First-principles data

Task: estimate the B3LYP-D4/C-PCM result for the second transition state in the aqueous cleavage of the Si-O bond of Si(OSiH3)(OH)2-OH (a cluster model of SiO2) by HO2⁻ (keeping its O-O bond) (3 further explicit waters, etchant at 1 mol/L, associative path; at this point: Si-O breaks and H transfer).
Answer: length of the Si–O bond to the leaving group 2.195 angstrom and modulus of the imaginary frequency ωi 170 1/cm

Task: estimate the r2SCAN meta-GGA result for an H atom (of a hydroxyl; nearest O at 0.968 and 2.42 Å; its O has Zn at 1.94 Å (which has 4 O), Zn at 2.08 Å (4 O), Zn at 2.20 Å (4 O)) at interstitial H (charge +1; as a hydroxyl; nearest metals Zn at 2.3 Å, Zn at 2.4 Å, Zn at 2.4 Å, Zn at 2.6 Å and Ga at 3.6 Å) in Ga-Zn-O in the amorphous phase (Ga:Zn at. ratio 1:1) (remark: such values missed their lab check, which had only other elements; a learned potential made the glass).
Answer: nuclear quadrupole coupling constant C_Q of ²H 0.294 MHz and quadrupole asymmetry parameter η 0.05

Q: What does DD-r²SCAN give for the N_O-N_O associate in monoclinic HfO2 (on O bonded to 4 Hf at 2.20 Å on average and O bonded to 4 Hf at 2.20 Å on average, magnetization 1 μB per cell at charge -1 and 0 μB per cell at charge -2, not the lowest-energy form at charge -2) (remark: one charge is never the lowest (negative U); the pair isn't bound at some charges; the host also self-traps holes; such barriers missed their lab check, and real ones can be far lower)?
A: The Marcus-theory energy barrier to hole capture, initial charge -2 is 0.40 eV.

Q: What does PBE0-D3(BJ)//ωB97X-D3(BJ) give for an intermediate of the gas-phase ligand exchange WOF4 + Al(N(CH3)2)3 → WO(N(CH3)2)F3 + Al(N(CH3)2)2F (on the singlet surface, new bonds made with the old ones still present) (remark: not checked against measurements)?
A: The H − H(separated reactants) at 298 K is -173.8 kJ mol⁻¹.

Task: estimate the r²SCAN with a full core hole result for an O atom (neighbours In at 2.14 Å (which has 4 O), In at 2.21 Å (6 O), In at 2.27 Å (5 O), In at 2.27 Å (6 O); 2.16 Å from the defect) at an O vacancy (charge +2; the missing O was bonded to 3 In and 1 Ga; nearest metals In at 2.1 Å, In at 2.2 Å, In at 2.6 Å, Ga at 2.6 Å and In at 3.6 Å) in In-Ga-O in the amorphous phase (In:Ga at. ratio 3:1) (broadening width 1 eV, energies corrected to reproduce the experimental peak in ZnO) (remark: such values missed their lab check; a learned potential made the glass).
Answer: leading-edge position of the O K-edge XAS at σ_abs = 0.25 Mb 531.89 eV, center of gravity of the O K-edge absorption from 528 to 548 eV 537.79 eV, photon energy of the 1st of 2 absorption maxima at the oxygen K edge 533.6 eV and O K-edge XAS peak position (peak 2 of 2) 537.0 eV

Task: estimate the rev-vdW-DF2 result for CH3 on Mo(110) with 1.8 preadsorbed CH2CHCHCH2 per nm² (1.12 nm² surface supercell) (remark: the layer has a lower arrangement that the search missed).
Answer: Bader charge on the adsorbate (net) -0.54 e, ΔWF on adsorption -0.16 eV and highest adsorbate normal-mode frequency (harmonic approximation) 2820 1/cm

Q: What does BEEF-vdW on rev-vdW-DF2 geometries give for an ordered monolayer of the carboxylic acid C7H6O2 (R-COOH → RCOO* + ½ H2, R = phenyl) on bare CoSi2(111), ending in a Si-Co-Si trilayer (molecular coverage 4.1 nm⁻², 2 per periodic cell) (remark: this kind of calculation missed its lab check; such changes were mostly too negative)?
A: The change in work function after coating (Δφ) is -2.53 eV.

Task: estimate the r2SCAN meta-GGA result for an N vacancy with added S near the interface of Si3N4 on the polar faces of GaN (1.2 Å from the Ga-face GaN (0001) interface (interface 1) into the amorphous Si3N4) (remark: one site in one model; not checked against measurements).
Answer: S binding energy at fixed charge state q = +1 (free-atom reference, positive = bound) 5.46 eV, energy cost of removing the bound S as a free atom with the Fermi energy at the valence band edge Ev of GaN 4.96 eV, energy gain on capture of a neutral S atom from vacuum (Fermi level at the centre of the GaN gap, positive if exothermic) 5.46 eV and S binding energy Eb (free-atom reference, positive if bound, EF at the GaN CBM) 5.17 eV

Task: estimate the harmonic transition-state theory on rev-vdW-DF2 result for CHCCHCH(O)CCHC* dissociation into CHCCH(O)CHCCH* and C* on Rh(100) (remark: this method missed its lab check on barriers).
Answer: lg(k_fwd/s⁻¹) at 200 °C 3.9, lg(k_fwd/s⁻¹) at 300 °C 5.6, lg(k_fwd/s⁻¹) at 400 °C 6.7 and log10 of the site-normalized backward rate constant in s⁻¹ at unit coverages, 300 °C -3.5

Q: What does r2SCAN meta-GGA give for a metal with a share of the trapped electrons at an O vacancy (charge 0) in a-InGaZnO (In:Ga:Zn = 1:2:1) (remark: such values missed their lab check; a learned potential made the glass; some sites include a lasting rearrangement of the glass)?
A: The absolute ⁶⁷Zn C_Q (mean of 5 sites where that metal is Zn) is 17.2 MHz, the min abs(C_Q) of ⁶⁷Zn over 5 sites where the atom is Zn is 9.6 MHz, the largest absolute ⁶⁷Zn quadrupole coupling constant C_Q among 5 sites occupied by Zn is 27.9 MHz, the 1σ width of the distribution of zinc-67 quadrupolar coupling (C_Q) magnitudes over 5 Zn sites is 7.1 MHz, the average magnitude of C_Q(⁷¹Ga) over 38 such Ga sites is 19.2 MHz and the lower end of the range of unsigned ⁷¹Ga quadrupole couplings C_Q at 38 such gallium sites is 6.2 MHz.

Q: What does scalar-relativistic LDA give for an isolated pair of neutral Hf and Hg atoms (lowest electronic state found, classical scattering by the repulsive part of the potential, by centre-of-mass energy) (remark: not checked against measurements)?
A: The momentum transfer cross-section σmt at a collision energy of 100 eV is 5.59 Å², the momentum transfer cross-section σmt at a collision energy of 300 eV is 3.69 Å², the momentum transfer cross-section σmt at a collision energy of 1000 eV is 2.20 Å² and the momentum transfer cross-section σmt at a collision energy of 3000 eV is 1.30 Å².

Task: estimate the binary-encounter-Bethe (BEB) theory on G0W0 levels//ωB97X-D3(BJ) result for gaseous SnMe3I (name: iodotrimethyltin) (remark: not checked against measurements).
Answer: total ionisation cross section σ_ion for 70 eV electrons 19.5 Å², total ionisation cross section σ_ion for 100 eV electrons 18.2 Å², total ionisation cross section σ_ion for 200 eV electrons 13.6 Å², total ionisation cross section σ_ion for 500 eV electrons 7.61 Å² and total ionisation cross section σ_ion for 1000 eV electrons 4.53 Å²

Task: estimate the r²SCAN-D4/SMD//B3LYP-D4 result for Si cluster model SiH(SiH3)2-H undergoing Si-H oxidation by aqueous HO2⁻ (stepwise oxidation mechanism, 6 additional explicit waters, etchant concentration 1 mol/L) (remark: this method missed its lab check; the change with temperature is unreliable).
Answer: log10 k (Eyring, per bond, k in s⁻¹, 80 °C, 1 M etchant) 4.7

Task: estimate the r²SCAN+rVV10 result for the reaction CH3* → CH2* + H* (decomposition of an adsorbed fragment; the group's H moves to a surface As atom that is bonded to its site, and its C atom bonds to a surface In atom that is two bonds from its site) at two bonded surface atoms (In-CH3 and As-H) on otherwise clean InAs(110) (1.57 nm² cell) (remark: not checked against measurements).
Answer: energy of reaction 1.89 eV

Task: estimate the PBEsol on r²SCAN+rVV10 geometries result for a shorted capacitor of wurtzite Ga0.67Sc0.33N (0001) between CoAl(110) electrodes (8 cation planes thick, ordered alloy with zigzag chains of the rarer cation, CsCl-type CoAl strained to fit the film, abrupt single-domain model) (remark: the same calculation in HSE06 missed its lab check; the electrode is strained by up to 6.6%).
Answer: electron Schottky barrier height with polarization pointing away from the interface 0.99 eV, Φn (P pointing toward the interface) 1.68 eV, Schottky barrier for holes ΦBp (P away from the contact) 2.07 eV and hole Schottky barrier height with polarization pointing toward the interface 1.38 eV

Task: estimate the r2SCAN meta-GGA result for the B_C-V_C associate in C (space group Fd-3m, cubic) (spin state with total moment 0 μB for defect charge +1 and 1 μB for defect charge 0) (remark: such values missed their lab check).
Answer: PL band width W(0 K) for electron capture by the +1 state 0.22 eV and photoluminescence linewidth at 0 K for recombination of a valence-band hole with the defect in charge state 0 0.22 eV

Task: estimate the HSE06 on r²SCAN geometries result for a Zn atom (bonded to 4 O; 2.93 Å from the defect) at an O vacancy holding one H (charge +1; as H on metal; the missing O was bonded to 3 Ga; nearest metals Ga at 1.7 Å, Ga at 2.1 Å, Ga at 3.0 Å, Ga at 3.0 Å and Zn at 3.1 Å) in Ga-Zn-O in the amorphous phase (Ga:Zn at. ratio 2:1) (remark: such values missed their lab check; a learned potential made the glass).
Answer: electric quadrupole interaction constant C_Q(⁶⁷Zn) -34.2 MHz

Task: estimate the optB88-vdW//rev-vdW-DF2 result for splitting of SiH(CH3)3* into co-products SiH(CH3)2* and CH3* on the (111) face of platinum (remark: not checked against measurements).
Answer: surface reaction energy ΔE, each adsorbate in its own cell -0.97 eV

Task: estimate the HSE06 hybrid DFT result for substitutional As on the Si site next to substitutional vanadium on the Si site in 4H-SiC (4H polytype, charge 0, spin 1, on the hexagonal site of Si and the quasi-cubic site of Si, about Cs symmetry, nucleus: C with 2 Si at 1.86 Å, 1 As at 1.89 Å and 1 V at 2.07 Å, 2.07 Å from the atom with the most spin).
Answer: ¹³C Fermi contact term a -14.9 MHz, ¹³C anisotropic hyperfine parameter b (A∥ = a + 2b) 0.84 MHz, spin-up minus spin-down electron count in the atom's Voronoi cell 0.007 electrons, s-orbital spin population in the atom's PAW sphere -0.005 electrons and p-orbital spin population in the atom's PAW sphere -0.019 electrons

Q: What does optB86b-vdW on r²SCAN geometries give for W_i in Ni3Si (space group Pm-3m, cubic) (remark: not checked against measurements; it pushes an atom of Ni off its site)?
A: The heat of solution of W from bulk tungsten is 4.63 eV.

Q: What does HISS give for an Al vacancy near the interface of a SiO2 layer on the polar faces of Al0.25Ga0.75N (1.4 Å into the Al0.25Ga0.75N from interface 2 (N-face (000-1) Al0.25Ga0.75N against SiO2), site bonded to 4 N) (remark: one site in one model; the defect moves or rebonds away from this site; includes a wider rearrangement of the stack; not converged with the cell's size; the same calculation in HSE06 missed its lab check)?
A: The disproportionation energy U_eff for 2 D^q → D^(q+1) + D^(q−1), q = +3 is 1.36 eV, the disproportionation energy U_eff for 2 D^q → D^(q+1) + D^(q−1), q = +2 is 0.20 eV and the disproportionation energy U_eff for 2 D^q → D^(q+1) + D^(q−1), q = +1 is 0.54 eV.

Task: estimate the r²SCAN+rVV10//rev-vdW-DF2 result for the reaction Ru(CH2CHCH2)2(cod)* → Ru(CH2CHCH2)(CH2CHCH)(cod)* + H* on Ru(0001) precovered with 1.9 CH2CHCH2 per nm² (1.59 nm² cell, cod: 1,5-cyclooctadiene) (remark: the same calculation in rev-vdW-DF2 missed its lab check on clean surfaces' barriers).
Answer: activation energy from the adsorbed reactant 0.14 eV and transition-state energy relative to that on the clean surface, both referenced to the gas phase 0.19 eV

Task: estimate the binary-encounter-Bethe (BEB) theory on G0W0 levels//ωB97X-D3(BJ) result for gaseous BF3(NCMe) (name: (acetonitrile)trifluoroboron) (remark: not checked against measurements).
Answer: total ionisation cross section σ_ion for 15 eV electrons 0.130 Å², total ionisation cross section σ_ion for 20 eV electrons 1.75 Å², total ionisation cross section σ_ion for 30 eV electrons 5.25 Å², total ionisation cross section σ_ion for 50 eV electrons 8.95 Å², total ionisation cross section σ_ion for 70 eV electrons 10.4 Å² and total ionisation cross section σ_ion for 100 eV electrons 10.8 Å²

Task: estimate the HSE06 ΔSCF on r²SCAN geometries result for an O atom (neighbours In at 2.15 Å (which has 5 O), In at 2.24 Å (6 O), In at 2.37 Å (4 O), In at 2.45 Å (6 O); 3.46 Å from the defect) at an O vacancy holding one H (charge -1; as H on metal; the missing O was bonded to 3 In; nearest metals In at 1.7 Å, In at 1.9 Å, In at 2.3 Å, Zn at 3.0 Å and In at 3.8 Å) in amorphous In-Zn oxide (In:Zn = 5:1) (remark: not checked against measurements; a learned potential made the glass; it may ionize in a larger cell; metals trap two of the electrons, and in HSE06 such forms are almost never as stable as charge +1; without the cell's charged background, about 0.2 eV higher per unit of positive charge).
Answer: ΔBE(O 1s) relative to the O mean in the defect-free film -0.38 eV

Task: estimate the ωB97M-V/SMD//B3LYP-D4 result for the aqueous cleavage of the Si-O bond of Si(OH)3-OAs(OH)2 (a cluster model of arsenic-doped oxide) by HF with H3PO4 (microsolvated by 3 additional H2O, c(preassociated etchant) = 1 mol/L, associative path) (remark: this method missed its lab check).
Answer: Eel(product complex) − Eel(separated reactants) -72.4 kJ mol⁻¹

Q: What does rev-vdW-DF2 on r²SCAN+rVV10 geometries give for one Ne atom in a-LaAlO3 (min.-energy site, 1 cell, d(center–nearest atom) = 2.4 Å in pristine glass, min. contact d(Ne···O) = 2.60 Å) (remark: not checked against measurements; a learned potential made the glass)?
A: The incorporation energy relative to the isolated gas species (negative if bound) is 0.29 eV.

Task: estimate the transition-state theory on r²SCAN+rVV10 result for the reaction GaCl3(g) → GaCl2* + Cl* (dissociative adsorption; GaCl2 goes to the Sb atom and Cl to the Ga atom) at two bonded surface atoms (bare Ga and bare Sb) on clean (110) face of GaSb (surface cell area 1.58 nm²) (remark: this method missed its lab check on barriers).
Answer: log10(k/s⁻¹) from the adsorbed state at 400 °C 6.4, log10(k/s⁻¹) from the adsorbed state at 550 °C 7.6 and log10(k/s⁻¹) from the adsorbed state at 700 °C 8.4

Task: estimate the DD-PBE0 on HSE06 geometries result for the Al_Si-Au_Si associate in diamond cubic Si (space group Fd-3m, cubic) (charge 0, spin 1, about C3v symmetry, nucleus: Al with 3 Si at 2.43 Å and 1 Au at 2.56 Å, part of the defect, 2.56 Å from the atom with the most spin) (remark: the ground state is unsure).
Answer: ²⁷Al nuclear quadrupole coupling constant (NQCC) 16.7 MHz and spin-up minus spin-down electron count in the atom's Voronoi cell 0.030 electrons

Task: estimate the r²SCAN+rVV10 result for the ligand transfer F* + AlCl(CH3)2 → CH3* + AlFCl(CH3), which hands CH3 to a top In atom (originally bonded to 6 F; already with 1 CH3 in place of as many F) on (01-12) InF3 surface (surface unit cell of 1.17 nm²).
Answer: qTS(F) of the reacting atom (Bader) -0.76 e, qTS(Al) of the reacting atom (Bader) 2.47 e and qTS(C) of the reacting atom (Bader) -0.79 e

Q: What does harmonic transition-state theory on rev-vdW-DF2 give for Co(CH2CHCH2)(CO)3* → Co(CH2CHCH2)(CO)2* + CO* on the Co/Si-terminated CoSi(100) surface with 20.5 preadsorbed Co atoms/nm² (1.56 nm² surface supercell) (remark: this method missed its lab check on clean surfaces' barriers; the barrier may be far too high, as the top wasn't joined to the reactant; no saddle, as the path falls straight to the products; may be too fast, as any rise to the separated fragments isn't counted)?
A: The base-10 logarithm of the reactive sticking coefficient at 300 °C is 0.0.

Q: What does PBEsol on HSE06 geometries give for the Ga_Zr-N_O associate in monoclinic ZrO2 (space group P21/c, monoclinic) (charge +1, spin 1/2, on the O site with 3 Zr at a mean 2.09 Å, about C1 symmetry, nucleus: O with 3 Zr at 2.11 to 2.22 Å, 2.73 Å from the atom with the most spin) (remark: this charge is never the stable one)?
A: The ¹⁷O A_iso is -4.79 MHz, the A_dip(¹⁷O) (A∥ = A_iso + 2A_dip) is -4.85 MHz, the ¹⁷O quadrupole coupling constant is -0.24 MHz and the spin-up minus spin-down electron count in the atom's Voronoi cell is 0.029 electrons.

Task: estimate the RPBE result for Sc on Nb's site in Nb (space group Im-3m) (remark: the same calculation in PBEsol missed its lab check).
Answer: diagonal component of the isotropic elastic dipole tensor, P11 = P22 = P33 (positive for lattice expansion) 4.4 eV